According to r2SCAN, PrRh3Ge7 (R-3c) has a ΔE_f of -0.52 eV per atom.

At the r2SCAN level, cubic Fe2BeSi (Fm-3m, no. 225) (spin polarization neglected) shows a ΔE_f of -0.13 eV per atom.

According to r2SCAN, monoclinic TiNb6S8 (P2/m, no. 10) has a ΔE_f of -1.25 eV per atom.

According to r2SCAN, tetragonal La2NiCuGa6 (P4mm, no. 99) has a ΔE_f of -0.64 eV per atom.

According to PBE, SrYGa2 (Pmmn) has a ΔE_f of -0.51 eV per atom.

Experiment gives Zn2P2O7 (C2/c) a formation enthalpy of -600 kcal/mol (single crystal, 298.15 K). According to r2SCAN, orthorhombic Zn2P2O7 (Pmn21, no. 31) has a ΔE_f of -2.15 eV per atom.

According to r2SCAN, calcium-ferrite-type CaGa2O4 (Pnma, no. 62) has a ΔE_f of -2.45 eV per atom.

At the PBE level, cubic BaRh (Pm-3m, no. 221) shows a ΔE_f of 0.12 eV per atom.

At the r2SCAN level, rhombohedral CaSnN2 (R-3m, no. 166) shows a ΔE_f of -0.60 eV per atom.

According to HSE06+D3, trigonal ZnScON (P3m1, no. 156) (spin polarization neglected) has a ΔE_f of -1.73 eV per atom.

According to PBE, hexagonal PbTaS2 (P-6m2, no. 187) has a ΔE_f of -0.88 eV per atom.

According to r2SCAN, monoclinic SrAl2GeO6 (C2/c, no. 15) has a ΔE_f of -2.85 eV per atom.

When PrMg3 (Fm-3m) is measured, the formation enthalpy is -46.7 kJ/mol. At the r2SCAN level, PrMg3 (Fm-3m) shows a ΔE_f of -0.15 eV per atom.

At the r2SCAN level, monoclinic NaLuO2 (C2/m, no. 12) shows a ΔE_f of -3.06 eV per atom.

According to r2SCAN+rVV10, tetragonal Cs3BN2 (I4/mmm, no. 139) has a ΔE_f of -0.53 eV per atom.

According to r2SCAN, V-phase Sc2AlSi2 has a ΔE_f of -0.74 eV per atom.

At the r2SCAN level, K2SiS3 (C2/m) shows a ΔE_f of -1.30 eV per atom.

According to r2SCAN+rVV10, tetragonal CsKTl2Cl4 (I4mm, no. 107) has a ΔE_f of -1.73 eV per atom.

At the PBE level, cubic LiPd2Pb (Fm-3m, no. 225) shows a ΔE_f of -0.41 eV per atom.

According to r2SCAN, orthorhombic LuY2Pt (Pnma, no. 62) has a ΔE_f of -0.75 eV per atom.

According to r2SCAN, triclinic Cs3Rb4GdO5 (P1, no. 1) has a ΔE_f of -1.62 eV per atom.

At the r2SCAN level, LaRh3Ge (P4mm) shows a ΔE_f of -0.69 eV per atom.

At the r2SCAN level, La2CuSi2 (Cmcm) shows a ΔE_f of -0.71 eV per atom.

According to r2SCAN, monoclinic LaRhGe (P21/c, no. 14) has a ΔE_f of -0.98 eV per atom.